## layered hexagonal (held flat) AlN with Zn on 4.17% of the cation sites and O on 4.17% of the anion sites, stress-free, one quasi-random Al46Zn2N46O2 cell
r2SCAN+rVV10 results
remark: not checked against measurements
cell length a: 3.294 Å
unit-cell dimension along the c axis: 4.153 Å

## KTaO3 with the perovskite structure, (111) film at -2% biaxial strain, space group R-3m, pseudocubic axes a ≤ b ≤ c
DFT-LDA results
remark: not checked against measurements
a-axis length: 3.929 Å
b-axis length: 3.929 Å
length of lattice vector c: 3.929 Å
cell volume divided by the number of formula units: 60.59 Å3
average bond angle at anions shared by neighboring octahedra: 180.0 deg
maximum absolute deviation of the lattice angles α, β, γ from 90°: 1.5 deg

## layered hexagonal (held flat) AlN with Ti on 2.08% of the cation sites and C on 2.08% of the anion sites, stress-free, one quasi-random Al47TiCN47 cell
r2SCAN+rVV10 results
remark: not checked against measurements
cell length a: 3.296 Å
unit-cell dimension along the c axis: 4.145 Å

## layered hexagonal (held flat) AlN with Ca on 16.7% of the cation sites and Hf on 16.7% of the cation sites, clamped to the wurtzite phase's (0001) plane at +1% biaxial strain, one quasi-random Al32Ca8Hf8N48 cell
DFT-LDA results
remark: not checked against measurements
cell length a: 3.310 Å
unit-cell dimension along the c axis: 4.511 Å

## SrHfO3 (perovskite, 8 f.u.) with Na-for-Sr substitution (×2) and O vacancy (×1), lowest arrangement found, stress-free, space group Pm, pseudocubic axes a ≤ b ≤ c
GGA-PBEsol results
remark: not checked against measurements
a-axis length: 4.042 Å
b-axis length: 4.059 Å
length of lattice vector c: 4.084 Å
cell volume divided by the number of formula units: 67.00 Å3
average bond angle at anions shared by neighboring octahedra: 156.5 deg
maximum absolute deviation of the lattice angles α, β, γ from 90°: 0.5 deg

## Zn/O co-substituted B1-Al0.67Sc0.33N (Zn on 8.33% of cation sites, O on 8.33% of anion sites), stress-free, one quasi-random Al28Sc16Zn4N44O4 cell
r2SCAN+rVV10 results
remark: not checked against measurements
cell length a: 4.235 Å

## layered hexagonal (held flat) Al0.67Sc0.33N with Hf on 4.17% of the cation sites and C on 4.17% of the anion sites, stress-free, one quasi-random Al30Sc16Hf2C2N46 cell
r2SCAN meta-GGA results
remark: not checked against measurements
cell length a: 3.453 Å
unit-cell dimension along the c axis: 4.339 Å

## Ru (Fm-3m), under a constant hydrostatic pressure of 4 GPa
r2SCAN meta-GGA results
cell length a: 3.770 Å

## cubic (zinc blende) Al0.67Sc0.33N with 2.08% cation substitution by Si and 2.08% anion substitution by C, stress-free, one quasi-random Al31Sc16SiCN47 cell
r2SCAN+rVV10 results
remark: not checked against measurements
cell length a: 4.530 Å

## rutile TiO2 with 1 Nd for Ti and 1 Ta for Ti in 16 formula units, lowest arrangement found, stress-free, space group Cm, the ideal rutile cell's axes a ≤ b
GGA-PBEsol results
remark: not checked against measurements; the rutile cell is partly reconstructed; the rutile cell can't hold a distortion that may lower it
a-axis length: 4.634 Å
b-axis length: 4.634 Å
length of lattice vector c: 3.006 Å
cell volume divided by the number of formula units: 32.28 Å3
maximum absolute deviation of the lattice angles α, β, γ from 90°: 0.5 deg

## SrZrO3 in the perovskite structure with 1 H_i and 1 Zr-site Al per 8 f.u., lowest arrangement found, stress-free, space group P1, pseudocubic axes a ≤ b ≤ c
GGA-PBEsol results
remark: not checked against measurements
a-axis length: 4.023 Å
b-axis length: 4.062 Å
length of lattice vector c: 4.091 Å
cell volume divided by the number of formula units: 66.85 Å3
average bond angle at anions shared by neighboring octahedra: 158.9 deg
maximum absolute deviation of the lattice angles α, β, γ from 90°: 0.1 deg

## Ge3N4 (P63/m), β-Si3N4-type structure
RPBE results
cell length a: 8.175 Å
length of lattice vector c: 3.131 Å

## polar orthorhombic (Pca21) HfO2 with Mg on 6.25% of the cation sites and compensating vacancies on 3.12% of the O sites, (001) film at -2% biaxial strain, one quasi-random Hf30Mg2O62 cell
DFT-LDA results
remark: not checked against measurements
cell length a: 5.052 Å
b-axis lattice constant: 4.882 Å
unit-cell dimension along the c axis: 5.082 Å

## layered hexagonal GaN alloyed with Mg and Sn (4.17% and 4.17% of the cation sublattice, respectively), flat layers imposed, stress-free, one quasi-random Ga44Mg2Sn2N48 cell
r2SCAN+rVV10 results
remark: not checked against measurements
cell length a: 3.326 Å
unit-cell dimension along the c axis: 4.699 Å

## layered hexagonal GaN alloyed with Be and Zr (16.7% and 16.7% of the cation sublattice, respectively), flat layers imposed, stress-free, one quasi-random Ga32Be8Zr8N48 cell
GGA-PBEsol results
remark: not checked against measurements
cell length a: 3.304 Å
unit-cell dimension along the c axis: 4.753 Å

## Cr-doped rocksalt GaN with 25% of the cation sites substituted, stress-free, one quasi-random Ga36Cr12N48 cell
GGA-PBEsol results
remark: not checked against measurements; an electronic state is unsure
cell length a: 4.204 Å